Relaxed structures from a DFT study of the etch step *TiF2 + HF(g) → *TiF2-F + H (on 1 O) (HF splitting its H-F bond) on fluorinated anatase TiO2(101), with 5.2 terminal F and 5.2 bridging F per nm²

They can include metastable forms, forms that only their symmetry keeps from distorting, and reference structures, such as a clean host or a free molecule. Many lattices were held, and may come from another functional. Learned potentials proposed many of the starting structures, and made any amorphous part.

A slab (25 F, 1 H, 84 O and 48 Ti atoms), relaxed in r2SCAN+rVV10 with the first 42 atoms held:
158
Lattice="11.3252 0 0 0 10.2475 0 0 0 30" pbc="T T F"
F 3.767 3.546 6.002
F 7.538 3.544 6.002
F 11.314 3.545 6
F 1.879 8.669 6.002
F 5.65 8.667 6.001
F 9.429 8.669 6.001
F 3.764 1.224 7.089
F 7.542 1.224 7.09
F 11.317 1.224 7.089
F 1.877 6.347 7.089
F 5.652 6.347 7.089
F 9.429 6.348 7.089
Ti 3.766 3.128 7.697
Ti 7.542 3.128 7.697
Ti 11.317 3.127 7.695
Ti 1.878 8.25 7.697
Ti 5.652 8.25 7.697
Ti 9.428 8.251 7.696
O 1.878 3.411 7.979
O 5.653 3.412 7.982
O 9.428 3.411 7.98
O 3.765 8.535 7.982
O 7.541 8.535 7.98
O 11.316 8.536 7.98
O 3.765 4.921 8.495
O 7.541 4.921 8.493
O 11.316 4.92 8.493
O 1.878 10.044 8.495
O 5.653 10.044 8.493
O 9.428 10.045 8.494
Ti 3.766 0.142 8.724
Ti 7.541 0.141 8.724
Ti 11.317 0.142 8.724
Ti 1.879 5.265 8.725
Ti 5.654 5.265 8.725
Ti 9.43 5.266 8.725
O 3.767 1.957 9.402
O 7.542 1.957 9.403
O 11.316 1.958 9.403
O 1.879 7.081 9.402
O 5.655 7.081 9.403
O 9.43 7.081 9.403
O 1.878 4.926 10.568
O 5.654 4.926 10.568
O 9.429 4.926 10.568
O 3.766 10.05 10.567
O 7.54 10.049 10.568
O 11.315 10.05 10.568
Ti 3.767 1.677 11.264
Ti 7.542 1.677 11.264
Ti 11.316 1.677 11.264
Ti 1.877 6.801 11.265
Ti 5.653 6.8 11.265
Ti 9.428 6.799 11.265
O 1.879 2.02 11.469
O 5.654 2.02 11.469
O 9.429 2.02 11.469
O 3.766 7.143 11.469
O 7.541 7.144 11.468
O 11.315 7.143 11.469
O 3.767 3.51 12.025
O 7.542 3.509 12.026
O 11.317 3.51 12.026
O 1.878 8.633 12.025
O 5.653 8.633 12.026
O 9.428 8.633 12.026
Ti 1.88 3.855 12.223
Ti 5.655 3.855 12.224
Ti 9.43 3.855 12.225
Ti 3.765 8.979 12.222
Ti 7.54 8.978 12.221
Ti 11.315 8.979 12.223
O 3.765 0.589 12.907
O 7.542 0.588 12.907
O 11.317 0.589 12.908
O 1.876 5.713 12.908
O 5.655 5.714 12.909
O 9.425 5.714 12.909
O 1.88 3.556 14.095
O 5.653 3.557 14.096
O 9.429 3.556 14.097
O 3.765 8.679 14.095
O 7.539 8.679 14.099
O 11.314 8.679 14.095
Ti 3.766 0.287 14.775
Ti 7.541 0.29 14.772
Ti 11.316 0.287 14.775
Ti 1.875 5.411 14.775
Ti 5.65 5.411 14.777
Ti 9.426 5.409 14.777
O 1.878 0.634 14.978
O 5.653 0.635 14.976
O 9.428 0.634 14.979
O 3.764 5.759 14.977
O 7.539 5.76 14.984
O 11.313 5.758 14.979
O 3.766 2.122 15.54
O 7.541 2.122 15.537
O 11.316 2.122 15.538
O 1.876 7.246 15.538
O 5.652 7.246 15.544
O 9.425 7.246 15.544
Ti 7.539 7.584 15.75
Ti 1.878 2.459 15.751
Ti 5.653 2.459 15.751
Ti 9.429 2.458 15.755
Ti 3.762 7.585 15.751
Ti 11.313 7.585 15.752
O 1.874 4.347 16.431
O 5.649 4.346 16.432
O 9.424 4.345 16.434
O 3.767 9.47 16.43
O 7.538 9.476 16.432
O 11.314 9.47 16.431
O 1.876 2.191 17.609
O 5.655 2.19 17.61
O 9.427 2.188 17.612
O 3.761 7.315 17.609
O 7.538 7.324 17.623
O 11.314 7.315 17.609
Ti 1.873 4.031 18.262
Ti 5.642 4.029 18.262
Ti 9.43 4.028 18.265
Ti 3.764 9.159 18.263
Ti 7.539 9.172 18.257
Ti 11.315 9.16 18.263
O 3.761 4.361 18.513
O 7.536 4.36 18.519
O 11.312 4.361 18.514
O 1.877 9.487 18.513
O 5.652 9.489 18.517
O 9.426 9.489 18.517
O 3.762 0.757 19.023
O 7.539 0.755 19.047
O 11.316 0.755 19.029
O 1.874 5.877 19.028
O 5.647 5.877 19.024
O 9.426 5.876 19.025
Ti 1.878 1.034 19.333
Ti 5.649 1.034 19.339
Ti 9.431 1.031 19.343
Ti 7.533 6.148 19.306
Ti 3.756 6.159 19.328
Ti 11.309 6.159 19.327
F 1.873 2.936 19.91
F 5.644 2.937 19.912
F 9.426 2.933 19.916
F 3.765 8.061 19.909
F 7.54 8.077 19.929
F 11.311 8.061 19.908
F 1.881 0.605 21.02
F 5.62 0.605 21.021
F 9.451 0.596 21.024
F 3.762 5.732 21.016
F 11.314 5.733 21.015
F 7.537 5.782 21.012
H 7.556 8.58 21.784
F 7.523 9.07 22.567
